First-principles data

BaSrNiMoO<sub>6</sub> (space group F-43m, No. 216) / AM05 (remark: doubtful: the cell and its end members may not have kept one structure) / mixing energy relative to Ba<sub>2</sub>NiMoO<sub>6</sub> and Sr<sub>2</sub>NiMoO<sub>6</sub> in the Fm-3m structure: 6.033 meV atom⁻¹